{"compound": "Ca3La3CdPb", "space_group": "R-3m", "method": "PBE", "formation energy from the elements [eV atom⁻¹]": -0.21}